## InGaZnO$_{4}$ in the amorphous state, O atom (bonded to 2 In and 2 Zn; 3.43 Å from the defect) at interstitial H (charge +1; as a hydroxyl; nearest metals Ga at 2.4 Å, In at 2.6 Å, Ga at 2.8 Å, Ga at 2.9 Å and Zn at 3.0 Å)
LAK on r²SCAN geometries results
remark: such values missed their lab check; a learned potential made the glass; includes a lasting rearrangement of the glass
¹⁷O quadrupolar coupling constant C_Q: 2.80 MHz